Simulation summary

| compound | space group | case | theory | calculated band gap [eV] |
|---|---|---|---|---|
| In3GaSe2S2 | Pm | - | DFT-LDA | 0.44 |
| Li3SbNi2O6 | C2/m | (010)-oriented surface, 8.9 Å thin film | hybrid DFT (HSE06) | 3.92 |
| La3GeS2 | P-3m1 | (11-20)-oriented surface, 6.4 Å thin film | hybrid DFT (HSE06) | 0.00 |
| Co2Pt3Cu7 | Cmmm | - | hybrid DFT (HSE06) | 0.00 |
| Mg2C | Fm-3m | - | HISS | 1.74 |
| In6Ga2Bi | C2/m | (100)-oriented surface, 9.6 Å thin film | hybrid DFT (HSE06) | 0.00 |
| Ir2In5 | C2/c | (001) surface, 3.8 Å film | DFT (PBEsol) | 0.00 |
| ScIn2GaAl3N7 | Cm | - | MS0 | 1.87 |